Crystal  Symmetry  Case  Theory  Remark  Result
LuFe4Ge2  -  (100) film, about 10 Å thick, with Si for the outermost Ge  r²SCAN  -  density of states within about 0.2 eV of the Fermi level 0.799 states/eV per atom; spin polarisation near the Fermi level -15.79 %; largest spin moment on one atom 2.679 μB
trigonal TaPt<sub>3</sub>Se<sub>6</sub>Te<sub>2</sub>  P3m1  neutral tellurium on the platinum site (site 3 of 3), supercell size: 36 atoms  LDA  -  density of states within about 0.4 eV of the Fermi level 0.407 states/eV per atom
H2NiSeO5  C2/c  -  GGA-PBEsol  -  onset of strong absorption (10 per μm) 3.071 eV; reflectance at 589 nm 11.96 %; refractive index at 589 nm 2.015; extinction coefficient at 589 nm 0.255; refractive index at 193 nm 1.714; extinction coefficient at 193 nm 0.721
tetragonal Ag<sub>3</sub>Sn  I4/mmm  zinc replacing silver (site 1 of 2), substituted fraction x = 1/24  r²SCAN  -  lattice constant a 4.252 Å; lattice constant c 8.329 Å; mean distance from the doped site to its 12 nearest neighbours 2.962 Å; change in volume per atom -0.301 %
Au8Ag2InGa  C2/m  -  r²SCAN  -  formation energy -0.08 eV per atom
orthorhombic Ca<sub>6</sub>Zn<sub>5</sub>Sn  Immm  -  AM05  -  density of states within about 0.4 eV of the Fermi level 0.542 states/eV per atom
MgZn2O3  I-4m2  neutral H interstitial, 30-atom cell, from the pure elements  r²SCAN+D3(BJ)  doubtful: it includes the strain energy of another functional's geometry  formation energy 1.70 eV
LiLaC2O6  C2/c  S substituting for O (site 3 of 3), 1 in 24  GGA-PBEsol  doubtful: the cell isn't fully relaxed  calculated widest gap near the Fermi level 3.698 eV; calculated gap between filled and empty levels 3.698 eV